| compound | space group | system | theory | remark | result |
|---|---|---|---|---|---|
| (001)-oriented InHBr surface | C2/m, no. 12 | 8.9-Å-thick slab | HSE | - | theoretical band gap 3.22 eV |
| Zr-Fe-Co compound Zr$_5$Fe$_4$Co | P4/mmm, no. 123 | (110)-oriented surface, 8.8-Å-thick slab | r²SCAN | - | density of states within about 0.2 eV of the Fermi level 0.921 states/eV per atom; largest spin moment on one atom 2.505 μB |
| (010)-oriented Mg$_2$GeSiO$_6$ surface | P2$_1$/c, no. 14 | 5.0-Å-thick slab | r²SCAN+rVV10 | - | ionization potential 6.35 eV |
| CaMnF5 | C2/c | - | vdW-DF-cx | not the ground state | largest spin moment on one atom 3.603 μB |
| Ir-Co-Pt compound Ir$_2$Co$_4$Pt | Imm2, no. 44 | (100)-oriented surface, 3.9-Å-thick slab | r²SCAN | doubtful: it includes the strain energy of another functional's geometry | surface energy 2.37 J/m2 |
| La2Pt3IrSn4 | C222 | neutral Sn vacancy (site 1 of 3), 30-atom cell, from the pure elements | r²SCAN | - | formation energy 1.94 eV |
| bismuth rhodium bromide (BiRhBr$_6$) | C2, no. 5 | freestanding sheet, 2-layer stack | HISS | - | theoretical band gap 3.12 eV |
| (100)-oriented ScAsS surface | P4/nmm, no. 129 | 10.9-Å-thick slab | r²SCAN | - | electron affinity 4.37 eV |